Mg4Zn3 (P63/m) by r2SCAN → interband ε2 (0.5 eV) 99, interband ε2 (0.75 eV) 86, interband ε2 (1 eV) 81, interband ε2 (1.25 eV) 80, interband ε2 (1.5 eV) 52, interband ε2 (2 eV) 25